formula	case	functional	remark	¹⁷O NMR quadrupolar coupling parameter C_Q [MHz]	asymmetry parameter of the nuclear quadrupole interaction
amorphous InGaZnO4 of low density (5.53 g/cm³)	O atom (bonded to 2 Ga and 2 Zn; 3.97 Å from the defect) at an O vacancy holding two H (charge +2; as one H on metal and a hydroxyl; the missing O was bonded to 2 In, 1 Ga and 1 Zn; nearest metals Ga at 1.7 Å, Zn at 2.0 Å, In at 2.6 Å, In at 2.9 Å and Ga at 3.1 Å)	r2SCAN meta-GGA	such values missed their lab check; a learned potential made the glass	3.85	0.73